First-principles data

At the r2SCAN ΔSCF on r2SCAN+rVV10 geometries level, a surface Mo atom (bonded to 10 Mo, and to Cl of the adsorbate; 0.1 Å above the adsorbate-free surface's top heavy atom; one of 7 alike) beside the adsorbed product of the step MoCl4* → MoCl3* + Cl* (earlier: MoCl5 dissociates at its bond to Cl) on bare Mo(110) (coverage 0.89 per nm²) (remark: its lab check passed, but had no case like this; the product may have lower forms) shows a core-level Mo 3d5/2 binding energy (from the Fermi level, calibrated to one measured line) of 227.75 eV, a core-level Mo 3d5/2 binding-energy shift (relative to the substrate's own line) of -0.15 eV, an initial-state part of the Mo 3d5/2 shift (relative to the substrate's own line) of -0.02 eV and a final-state (screening) part of the Mo 3d5/2 shift (relative to the substrate's own line) of -0.13 eV.